Simulation summary

Calculations on B_C in 3C-SiC (q = -1, n_def = 1 × 10²⁰ cm⁻³, no scattering by free carriers) with HSE06 (partly with r²SCAN force constants) + T-matrix and Boltzmann transport (remark: the same calculation in r2SCAN missed its lab check on dopants that give free carriers; the defect's scattering is probably a little low; the change in the bonds probably reaches beyond the atoms calculated) yield a mean phonon-defect scattering rate (2 THz) of 0.013 ns⁻¹, a mean phonon-defect scattering rate (3 THz) of 0.066 ns⁻¹, a mean phonon-defect scattering rate (4 THz) of 0.22 ns⁻¹, a mean phonon-defect scattering rate (6 THz) of 1.4 ns⁻¹, a mean phonon-defect scattering rate (8 THz) of 8.6 ns⁻¹ and a mean phonon-defect scattering rate (12 THz) of 19 ns⁻¹. With LAK on r²SCAN geometries, we obtain for an O atom (bonded to 4 Zn; to 3 Zn without the defect; 3.35 Å from the defect) at interstitial H (charge -1; as a hydroxyl; nearest metals Zn at 2.5 Å, Ga at 2.5 Å, In at 2.6 Å, Zn at 2.6 Å and Zn at 2.9 Å) in amorphous In-Ga-Zn oxide (In:Ga:Zn = 1:3:6) (remark: such values missed their lab check; a learned potential made the glass; metals trap two of the electrons, and in HSE06 such forms are almost never as stable as charge +1; includes a lasting rearrangement of the glass) a quadrupole coupling C_Q of ¹⁷O of -1.78 MHz. With RPBE//r²SCAN+rVV10, we obtain for the reaction GeH4 → GeH3* + H* (dissociative adsorption) on adsorbate-free Ru(0001) (in-plane supercell area 1.01 nm²) (remark: not checked against measurements; other bonds change too) a reaction energy (from the separated reactants to the product) of -2.79 eV. With r2SCAN meta-GGA, we obtain for an unsupported Ø 1.56 nm nanowire with [0001] axial orientation, made of hexagonal MoP (No. 187) (42 atoms/cell, cell formula Mo21P21) (remark: magnetic here, unlike the bulk, perhaps spuriously; functionals differ widely on its moments; its moments gain little, and may vanish with more k-points) a largest atomic magnetic moment of 1.02 μB, a lowest atomic magnetic moment (negative if opposed to the largest) of -0.17 μB and a net sum of the atomic magnetic moments (per 42-atom cell) of 1.75 μB. With transition-state theory on rev-vdW-DF2//r²SCAN+rVV10, we obtain for the reaction Ru(EtCp)(NC4H4) → C11H12NRu* + H* (by C-H scission; Ru(EtCp)(NC4H4) = (ethylcyclopentadienyl)(pyrrolyl)ruthenium) on clean copper (111) surface (0.88 nm² surface unit cell, gas-phase pressure of 10 Pa) (remark: this method missed its lab check on sticking probabilities; a lower, reacted state exists; crowded by its periodic images; with estimated vibrations) a Arrhenius activation energy of the reaction from the adsorbed state (250 °C) of 1.62 eV, a log10 of the rate constant of the reaction from the adsorbed state in s⁻¹ (250 °C) of -1.9, a log10 of the reverse rate constant in s⁻¹ (250 °C) of 0.9 and a log10 of the reaction probability per collision (250 °C) of -8.3. Calculations on B-doped SiGe (F-43m, 3.7×10²⁰ cm⁻³, 1.56% of Ge sites substituted) (ordered alloy, periodically repeated neutral dopants, lattice constants fixed at the undoped r2SCAN values, no SOC) with TASK on r²SCAN geometries (remark: not checked against measurements) yield an energy of the conduction valley at L relative to the band edge (undoped host) of 0.541 eV and a change on doping in the energy of the conduction valley at L relative to the band edge of -0.012 eV. Calculations on the isolated neutral Cs–Tl diatomic system (lowest-lying state found, unrestricted orbitals) with scalar-relativistic r²SCAN yield an expectation value of S² (2.6 Å apart) of 2.01, an expectation value of S² (2.8 Å apart) of 2.01 and an expectation value of S² (3 Å apart) of 2.01. Calculations on the initial uptake of trichloro(cyclopentadienyl)hafnium with no inhibitor on native copper oxide, modeled as Cu2O(100) with 5.6 bridging OH groups per nm², versus amorphous SiO2 with 4.1 OH groups per nm² (gas-phase precursor at a pressure of 10 Pa) with transition-state theory on HSE06-D3(BJ)//r²SCAN+rVV10 (no better than guessing on published processes) (remark: r2SCAN+rVV10 missed its lab check on sticking probabilities; first steps on ideal surfaces, not a film's selectivity; one patch of a glass that a learned potential made; the slab has a lower form; this approach missed its lab check on selectivity; uptake on SiO2 may be too low) yield a log10 of the uptake rate on oxidised Cu over that on SiO2 (150 °C) of 0.4, a log10 of the uptake rate on oxidised Cu over that on SiO2 (250 °C) of 1.3 and a log10 of the uptake rate on oxidised Cu over that on SiO2 (350 °C) of 2.1. Calculations on N_O in α-quartz SiO2 (charge +1, spin 1, about C1 symmetry, nucleus: O with 2 Si at 1.58 to 1.63 Å, 2.67 Å from the atom with the most spin) with HSE06 hybrid DFT (remark: HSE06, which gave the structure, may spread the hole too far) yield a principal ¹⁷O hyperfine value (smallest in size) of 2.11 MHz, a principal ¹⁷O hyperfine value (middle in size) of 3.53 MHz, a principal ¹⁷O hyperfine value (largest in size) of -7.65 MHz and a core-polarization part of the isotropic ¹⁷O hyperfine coupling of 3.22 MHz. Calculations on the 12 O atoms (those within 4 Å of the defect) at an O vacancy (charge 0; the missing O was bonded to 3 In and 1 Ga; nearest metals In at 1.3 Å, Ga at 2.0 Å, In at 2.4 Å, In at 2.5 Å and Zn at 3.1 Å) in amorphous InGaZnO_x (In/Ga/Zn molar ratio 1/2/1) with r2SCAN meta-GGA (remark: not checked against measurements; a learned potential made the glass) yield a mean initial-state O 1s binding-energy shift (relative to the same atoms without the defect) of 0.09 eV. Calculations on Ga_Al in 2H-AlN (neutral defects, 1 × 10²⁰ cm⁻³, directionally averaged) with PBEsol (partly with r²SCAN force constants) + T-matrix and Boltzmann transport (remark: the same calculation in r2SCAN missed its lab check) yield a lattice thermal conductivity at 300 K (free paths limited by boundaries to 20 nm) of 29.7 W/(m K), a lattice thermal conductivity at 300 K (free paths limited by boundaries to 100 nm) of 63.7 W/(m K) and a lattice thermal conductivity at 300 K (free paths limited by boundaries to 1000 nm) of 109 W/(m K). Calculations on vacancy-assisted nickel migration in tetragonal Mo2N (No. 141) (Mo-site substitutional–vacancy pair, vacancy also on the Mo site) with HSE06 on r²SCAN geometries (remark: not checked against measurements; the host's order may not be its lowest; the perfect host can distort, which makes this less sure; a lower path may be missing; activation energies built on it missed their lab check) yield a upper bound on the migration barrier (in all three dimensions) of 2.67 eV.